Calculated properties

compound; case; functional; remark; Ga 1s binding energy shift in the initial-state approximation, relative to the Ga mean in the pristine film [eV]; Ga 1s binding energy shift in the initial-state approximation, relative to the same atom without the defect [eV]
low-density amorphous InGaZnO₄ (5.53 g/cm³); "Ga atom (with a share of the trapped electrons; neighbours O at 1.89, 1.91 and 1.94 Å; nearest metal Zn at 2.55 Å; 1.39 Å from the defect) at an O vacancy (charge 0; the missing O was bonded to 2 In, 1 Ga and 1 Zn; nearest metals Ga at 1.4 Å, Zn at 1.6 Å, In at 2.5 Å, In at 2.9 Å and Ga at 3.1 Å)"; DFT-r2SCAN; "not checked against measurements; a learned potential made the glass; with the core hole its sign may differ"; 0.20; -0.07